First-principles data

According to DFT (r2SCAN), the Rh impurity in Ni at T = 850 K has a grain-boundary segregation free energy ΔG$_{seg}$ of -0.238 eV, a grain boundary segregation energy for the lowest-energy site of -0.447 eV and a solute relaxation volume of 4.213 Å^3.